DFT results

compound  space group  case  theory  remark  result
the reaction chd* → cyclo[CH2CHCHCHCHCH]* + H* on Rh(111) precovered with 3.0 CH2CHCH2 per nm²  -  1.01 nm² cell, chd: 1,3-cyclohexadiene  RPBE//rev-vdW-DF2  the barrier may be too high, as the path starts above the reactants' lowest state; the layer rearranges into a higher form than its reference, and a lower one may exist; any barrier to entering the layer is left out  apparent activation barrier, referenced to the gas-phase reactant 1.90 eV
an O vacancy with added H near the interface of amorphous HfO2 on amorphous Al2O3  -  1.9 Å into the amorphous HfO2 from interface 1  HISS  one site in one model; a metastable level in HSE06; the passivant doesn't stay bonded at the defect; a nearby site is lower; a lower state of another sort isn't counted; includes a wider rearrangement of the stack; its depth differs with its charge; the same calculation in HSE06 missed its lab check  thermodynamic charge-state transition energy (+3/+2) measured from the valence band top of amorphous HfO2 5.56 eV; thermodynamic charge-state transition energy (+2/+1) measured from the valence band top of amorphous HfO2 1.34 eV
alpha-quartz SiO2  P3221  Ga on Si's site next to Mg on Si's site, charge 0, spin 1/2, about C1 symmetry, nucleus: Si with 4 O at 1.60 to 1.62 Å, 3.58 Å from the atom with the most spin  DD-PBE0 on HSE06 geometries  the isotropic part lacks core polarization  ²⁹Si isotropic hyperfine coupling constant 0.23 MHz; anisotropic ²⁹Si hyperfine constant b (A∥ = a + 2b) -0.31 MHz
chromium-doped GaN, hexagonal BN-like polymorph with planarity enforced, 25% cation-site doping  -  stress-free, one quasi-random Ga36Cr12N48 cell  r²SCAN+rVV10  an electronic state is unsure  average effective coordination number of Ga 4.1; average bond distance of Ga to its bonded neighbors 1.977 Å; average effective coordination number of Cr 4.7; average bond distance of Cr to its bonded neighbors 2.023 Å; average effective coordination number of N 4.2; average bond distance of N to its bonded neighbors 1.990 Å